{"formula": "atomic I adsorbed on Al-terminated γ-TiAl(110) precovered with 17.5 Al per nm²", "case": "surface cell area 1.37 nm²", "xc": "rev-vdW-DF2", "net QTAIM charge on the adsorbate [e]": -0.72, "work function change upon adsorption, ΔΦ [eV]": -0.06, "largest harmonic frequency of the adsorbed species [1/cm]": 105}
{"formula": "RuCp2 adsorbed on bare monoclinic ZrO2(001)", "case": "molecularly adsorbed at 0.93 per nm²", "xc": "r2SCAN+rVV10", "remark": "the surface is metastable, as it has a lower form; a bond of the surface opens", "net atoms-in-molecules (Bader) charge on the adsorbate [e]": 0.09, "vacuum-level change caused by the adsorbate [eV]": -1.32}